Ga2O3 glass, reaction Ga-O + H2 → Ga-H + H-O of one molecule with one Ga-O bond, one representative bond, d(Ga–O) = 1.84 Å, forming ∠Ga–O–Ga = 99° and 129°, attacked Ga bound to 5 O, leaving O to 3 Ga | r²SCAN+rVV10 (remark: a learned potential made the glass; other bonds change too; reducing the cations instead may be far more favourable; the attacked bond doesn't fully break) | zero-point energy correction to the transition-state energy relative to the free gas and the empty glass: 0.12 eV